At the MACE-MPA-0 (machine-learned potential) level, a neutral Al vacancy (site 4 of 4) in InGaAl4P6 in P3m1 (48-atom cell, from the pure elements) shows a formation energy of 3.51 eV.
According to PET-OMAD-S (machine-learned potential), the neutral Va$_{\mathrm{Mo}}$ defect (site 3 of 3) in TiMo$_3$Se$_2$Te$_6$ in P3m1, No. 156 (supercell size: 36 atoms, reference: pure elements) (remark: doubtful: it includes the strain energy of another functional's geometry) has a formation energy of 2.86 eV.
At the HSE level, the neutral Va$_{\mathrm{Ge}}$ defect (site 4 of 4) in Ge$_2$Si in C2, No. 5 (Si-rich case, periodic cell with 24 atoms) (remark: doubtful: it includes the strain energy of another functional's geometry) shows a formation energy of 3.11 eV.
According to vdW-DF, the neutral Va$_{\mathrm{Pd}}$ defect (site 3 of 5) in NbPd$_{14}$Ag in P4/mmm, No. 123 (supercell size: 32 atoms, reference: pure elements) (remark: doubtful: it includes the strain energy of another functional's geometry) has a formation energy of 0.89 eV.
According to AM05, a neutral Sb vacancy (next to 10 Ti) in Ti10AuSb5 in C2 (32-atom cell, from the pure elements) (remark: doubtful: it includes the strain energy of another functional's geometry) has a formation energy of 4.47 eV.
At the r²SCAN level, a neutral Ca interstitial in Ba4Ca5 in I4/mmm (27-atom cell, Ca-rich) shows a formation energy of 1.37 eV.
According to r²SCAN, the neutral Va$_{\mathrm{S}}$ defect (site 6 of 6) in Cd$_7$HgS$_6$Te$_2$ in P3m1, No. 156 (supercell size: 48 atoms, reference: pure elements) has a formation energy of 2.36 eV.
At the HSE level, the neutral Va$_{\mathrm{Pd}}$ defect (site 4 of 5) in Pd$_{14}$InSb in P4/mmm, No. 123 (supercell size: 32 atoms, reference: pure elements) (remark: doubtful: it includes the strain energy of another functional's geometry) shows a formation energy of 1.57 eV.
According to PET-OMat-S (machine-learned potential), neutral antisite vanadium on the aluminum sublattice in V$_4$MoAl in P4/mmm, No. 123 (supercell size: 24 atoms, reference: pure elements) has a formation energy of 0.30 eV.
At the AM05 level, the neutral Cd$_{\mathrm{Sb}}$ defect in CdSnAsSb in I2$_1$2$_1$2$_1$, No. 24 (supercell size: 32 atoms, reference: pure elements) (remark: doubtful: it includes the strain energy of another functional's geometry) shows a formation energy of 1.01 eV.
According to SevenNet-l3i5 (machine-learned potential), a neutral Sc vacancy (site 3 of 4) in Sc5Al3N8 in P4mm (32-atom cell, from the pure elements) has a formation energy of 8.23 eV.
At the GGA-PBEsol level, a neutral O interstitial in FeIr2 in P21/m (24-atom cell, Ir-rich) shows a formation energy of 1.45 eV.
According to PET-OMat-S+D3(BJ) (machine-learned potential), a neutral Sr vacancy in SrS2 in C2/c (24-atom cell, Sr-rich) has a formation energy of 6.52 eV.
According to r²SCAN, the neutral Va$_{\mathrm{Au}}$ defect (10-fold site) in Au$_6$Cu in P4/mmm, No. 123 (Cu-rich case, periodic cell with 28 atoms) has a formation energy of 0.95 eV.
According to DFT-LDA, the neutral Va$_{\mathrm{Ge}}$ defect (site 4 of 9) in Ge$_9$Si$_7$ in Cm, No. 8 (Si-rich case, periodic cell with 48 atoms) (remark: doubtful: it includes the strain energy of another functional's geometry) has a formation energy of 3.17 eV.
According to HSE, the neutral Ru$_{\mathrm{Al}}$ defect (next to 10 Al and 1 Ru) in RuNiAl$_{12}$ in Amm2, No. 38 (supercell size: 42 atoms, reference: pure elements) (remark: doubtful: it includes the strain energy of another functional's geometry) has a formation energy of -2.23 eV.
At the SevenNet-l3i5 (machine-learned potential) level, a neutral Fe vacancy in ZrTi3Fe4 in P4/mmm (32-atom cell, from the pure elements) shows a formation energy of 1.82 eV.
According to DFT-LDA, the neutral Va$_{\mathrm{B}}$ defect in CrB-type NiB (B-rich case, periodic cell with 24 atoms) has a formation energy of 0.26 eV.
According to optB88-vdW, a neutral Al-on-Ga antisite (site 2 of 2) in Ga4Al3Sb7 in P1 (28-atom cell, from the pure elements) has a formation energy of -0.30 eV.
At the optB88-vdW level, the neutral Va$_{\mathrm{Cu}}$ defect in ScNi$_4$Cu in F-43m, No. 216 (supercell size: 24 atoms, reference: pure elements) (remark: doubtful: it includes the strain energy of another functional's geometry) shows a formation energy of 1.31 eV.
According to r2SCAN+D3(BJ), the neutral Va$_{\mathrm{Al}}$ defect in Ca$_5$Mg$_4$Al in P4/mmm, No. 123 (supercell size: 40 atoms, reference: pure elements) has a formation energy of 0.79 eV.
At the GGA-PBEsol level, a neutral Nb vacancy in Nb2Ni3Si in R-3m (24-atom cell, from the pure elements) shows a formation energy of 2.39 eV.
At the HSE06+D3(BJ) level, the neutral I$_{\mathrm{Br}}$ defect (site 2 of 3) in Zr$_2$IBr$_5$ in Amm2, No. 38 (supercell size: 32 atoms, reference: pure elements) (remark: doubtful: it includes the strain energy of another functional's geometry) shows a formation energy of 0.44 eV.
According to r2SCAN+SOC, a neutral Mg-on-Zn antisite in Mg6ZnGa in C2/m (32-atom cell, from the pure elements) (remark: doubtful: it includes the strain energy of another functional's geometry) has a formation energy of 0.04 eV.